When a C atom (in C8H21HfN2O; bonded to 3 H and C; one of 4 alike) of the adsorbed product of the step O-Hf(NEt2)3* + H2O → O-Hf(NEt2)2(OH)* + HNEt2 (earlier: Hf(NEt2)4 binds at O-H and loses NEt2 as HNEt2) on hydroxylated α-cristobalite SiO2(101) (single silanols, 4.9 OH/nm²) (coverage 0.61 per nm²) is calculated with r2SCAN ΔSCF on r2SCAN+rVV10 geometries (remark: its lab check passed, but had no case like this; the product may have lower forms), the core-level C 1s binding energy (from the vacuum level of the adsorbate-free surface, calibrated to one measured line) is 289.94 eV.
We ran PBEsol ΔSCF on r2SCAN+rVV10 geometries on a C atom (in CH3Al; bonded to 3 H and Al) of reacted AlHMe2 (split into CH4Al (on O and Ru) and CH3 (on Ru)) on Ru(0001), with a quarter layer of O in hcp hollows (2×2) (coverage 0.99 per nm²) (remark: its lab check passed, but had no case like this; other products may be lower; the hole is probably overscreened in this small cell) and found that its core-level C 1s binding energy (from the Fermi level, calibrated to one measured line) is 283.82 eV.